Calculated properties

With r2SCAN+rVV10, we obtain for the reaction O-SiCl3* + OH → O-SiCl2(OH)* + Cl (ligand's substitution by a radical; following O-H* + SiCl4 → O-SiCl3* + HCl; the grafted Si is bonded to one O of the surface) on (101)-oriented alpha-cristobalite SiO2 with a silanol number of 4.9 OH/nm2 (all single silanols) (1.63 nm² surface cell) a slab HOMO energy vs. vacuum after reaction (any gas-phase product removed) of -8.18 eV, an E_LUMO − E_vac of the slab after reaction, with any gaseous byproduct removed of -1.62 eV and a net change over the step in the simulation cell's out-of-plane dipole (positive outwards, initial surface to final surface, any gas-phase product removed) of 0.01 e Å.